DFT results

Task: estimate the DFT-r2SCAN result for the Sr-Pt-In compound SrPt4In6 in I-42m, no. 121.
Answer: V_zz(Pt) 11.1 ×10²¹ V/m² and η_Q(Pt) 0.95

Task: estimate the DFT-r2SCAN result for Nb4AuGeC2 in P-6m2.
Answer: V_zz(Au) -35.2 ×10²¹ V/m², η_Q(Au) 0.00, size of the Au NMR quadrupolar coupling C_Q 465 MHz and highest Au NQR frequency 233 MHz

Q: What does r2SCAN+rVV10 give for Ba2AuGaP (barium gold gallium phosphide) in P21/m, no. 11?
A: The V_zz(Au) is 43.2 ×10²¹ V/m², the η_Q(Au) is 0.80, the size of the Au NMR quadrupolar coupling C_Q is 571 MHz and the highest Au NQR frequency is 315 MHz.

Q: What does DFT-r2SCAN give for the Fe-Rh-Pd-Pt compound FeRhPdPt in I-4m2, no. 119?
A: The V_zz(Pt) is -1.05 ×10²¹ V/m² and the η_Q(Pt) is 0.00.

Q: What does r2SCAN+rVV10 give for Cs8Au3Br4F in R-3m, no. 166?
A: The V_zz(Au) is -1.89 ×10²¹ V/m², the η_Q(Au) is 0.97, the size of the Au NMR quadrupolar coupling C_Q is 25.0 MHz and the highest Au NQR frequency is 14.3 MHz.

Q: What does DFT-r2SCAN give for the Mg-Ir-Sn compound Mg4IrSn in P-1, no. 2?
A: The V_zz(Ir) is -29.7 ×10²¹ V/m², the η_Q(Ir) is 0.72, the size of the Ir NMR quadrupolar coupling C_Q is 585 MHz and the highest Ir NQR frequency is 317 MHz.

Q: What does r2SCAN+rVV10 give for C12H20AuF6N4Sb in P-1?
A: The V_zz(Au) is -60.6 ×10²¹ V/m², the η_Q(Au) is 0.26, the size of the Au NMR quadrupolar coupling C_Q is 801 MHz and the highest Au NQR frequency is 405 MHz.

Q: What does DFT-r2SCAN give for WNiIr2 in Pmmm?
A: The V_zz(Ir) is 5.14 ×10²¹ V/m², the η_Q(Ir) is 0.34, the size of the Ir NMR quadrupolar coupling C_Q is 101 MHz and the highest Ir NQR frequency is 51.7 MHz.

Task: estimate the DFT-r2SCAN result for Sc4Ir2Ag in R-3m.
Answer: V_zz(Ir) 3.99 ×10²¹ V/m², η_Q(Ir) 0.00, size of the Ir NMR quadrupolar coupling C_Q 78.7 MHz and highest Ir NQR frequency 39.3 MHz

Task: estimate the DFT-r2SCAN result for Sc4AuC3 (scandium gold carbide) in P63/mmc, no. 194.
Answer: V_zz(Au) 18.1 ×10²¹ V/m², η_Q(Au) 0.00, size of the Au NMR quadrupolar coupling C_Q 240 MHz and highest Au NQR frequency 120 MHz

Task: estimate the DFT-r2SCAN result for Pd4Cu5Au in P4/mmm.
Answer: V_zz(Au) -6.82 ×10²¹ V/m², η_Q(Au) 0.00, size of the Au NMR quadrupolar coupling C_Q 90.1 MHz and highest Au NQR frequency 45.1 MHz

Q: What does DFT-r2SCAN give for Rh2AuSi in P4/mmm?
A: The V_zz(Au) is 9.12 ×10²¹ V/m², the η_Q(Au) is 0.00, the size of the Au NMR quadrupolar coupling C_Q is 121 MHz and the highest Au NQR frequency is 60.3 MHz.

Q: What does DFT-r2SCAN give for the Ba-Ir-Sn compound Ba4IrSn in C2/c, no. 15?
A: The V_zz(Ir) is -19.9 ×10²¹ V/m², the η_Q(Ir) is 0.08, the size of the Ir NMR quadrupolar coupling C_Q is 392 MHz and the highest Ir NQR frequency is 196 MHz.

Task: estimate the DFT-r2SCAN result for La2IrPt3Ge4 (lanthanum iridium platinum germanide) in P-4m2, no. 115.
Answer: V_zz(Ir) -13.0 ×10²¹ V/m² and η_Q(Ir) 0.00

Q: What does DFT-r2SCAN give for La4SnSi (lanthanum tin silicide) in P21/m, no. 11?
A: The V_zz(Sn) is 5.01 ×10²¹ V/m², the η_Q(Sn) is 0.78, the V_zz(Si) is 1.95 ×10²¹ V/m² and the η_Q(Si) is 0.76.

Q: What does DFT-r2SCAN give for the La-Ir-Pt-Au compound La4IrPtAu2 in P2/m, no. 10?
A: The V_zz(Ir) is -5.92 ×10²¹ V/m², the η_Q(Ir) is 0.27, the size of the Ir NMR quadrupolar coupling C_Q is 117 MHz, the highest Ir NQR frequency is 59.1 MHz, the V_zz(Pt) is -6.85 ×10²¹ V/m² and the η_Q(Pt) is 0.01.

Q: What does DFT-r2SCAN give for the Mg-Ir-In compound MgIr2In2 in Immm, no. 71?
A: The V_zz(Ir) is -27.6 ×10²¹ V/m² and the η_Q(Ir) is 0.22.

Q: What does r2SCAN+rVV10 give for Sn3Se2S in P-3m1, no. 164?
A: The V_zz(Se) is 1.65 ×10²¹ V/m².

Task: estimate the DFT-r2SCAN result for the Ba-Ir-Zn compound BaIr2Zn2 in I4/mmm, no. 139.
Answer: V_zz(Ir) 8.58 ×10²¹ V/m² and η_Q(Ir) 0.00

Q: What does DFT-r2SCAN give for TaMnIrPt in Pmmm?
A: The V_zz(Ir) is -2.87 ×10²¹ V/m², the η_Q(Ir) is 0.43, the size of the Ir NMR quadrupolar coupling C_Q is 56.5 MHz and the highest Ir NQR frequency is 29.1 MHz.

Task: estimate the DFT-r2SCAN result for NiPt4Zn3 in I4/mmm.
Answer: V_zz(Pt) 15.9 ×10²¹ V/m² and η_Q(Pt) 0.28

Q: What does DFT-r2SCAN give for IrTlPbH6 (iridium thallium lead hydride) in P3m1, no. 156?
A: The V_zz(Pb) is 9.02 ×10²¹ V/m² and the η_Q(Pb) is 0.00.

Task: estimate the DFT-r2SCAN result for NiAuSb4 (nickel gold antimonide) in P21/c, no. 14.
Answer: V_zz(Au) 3.34 ×10²¹ V/m², η_Q(Au) 0.67, size of the Au NMR quadrupolar coupling C_Q 44.1 MHz and highest Au NQR frequency 23.6 MHz

Task: estimate the DFT-r2SCAN result for 6H-perovskite Ba3ZnIr2O9.
Answer: V_zz(Ir) 20.6 ×10²¹ V/m² and η_Q(Ir) 0.02

Task: estimate the DFT-r2SCAN result for the Ta-Ir-Cu compound TaIr2Cu in I4/mmm, no. 139.
Answer: V_zz(Ir) 16.2 ×10²¹ V/m² and η_Q(Ir) 0.00

Task: estimate the r2SCAN+rVV10 result for Hg2As3Br in C2/c, no. 15.
Answer: V_zz(Hg) -54.8 ×10²¹ V/m², η_Q(Hg) 0.12, size of the Hg NMR quadrupolar coupling C_Q 513 MHz and highest Hg NQR frequency 257 MHz

Q: What does DFT-r2SCAN give for NdAuSn in P63mc?
A: The V_zz(Au) is 8.42 ×10²¹ V/m², the η_Q(Au) is 0.00, the size of the Au NMR quadrupolar coupling C_Q is 111 MHz and the highest Au NQR frequency is 55.7 MHz.

Task: estimate the DFT-r2SCAN result for the Pd-Pt-Zn compound Pd6PtZn2 in P42/mnm, no. 136.
Answer: V_zz(Pt) -4.95 ×10²¹ V/m² and η_Q(Pt) 0.76

Task: estimate the DFT-r2SCAN result for Rh2PtGa2 in P-3m1.
Answer: V_zz(Pt) 0.55 ×10²¹ V/m² and η_Q(Pt) 0.00

Q: What does DFT-r2SCAN give for CuAuGa in I4mm?
A: The V_zz(Au) is -20.1 ×10²¹ V/m² and the η_Q(Au) is 0.00.

Task: estimate the r2SCAN+rVV10 result for Na2AgOsCl8 (sodium silver osmium chloride) in P2/m, no. 10.
Answer: V_zz(Os) 20.0 ×10²¹ V/m², η_Q(Os) 0.05, size of the Os NMR quadrupolar coupling C_Q 417 MHz and highest Os NQR frequency 208 MHz

Task: estimate the r2SCAN+rVV10 result for Ba6NiPt2 in C2/m.
Answer: V_zz(Pt) -3.19 ×10²¹ V/m² and η_Q(Pt) 0.11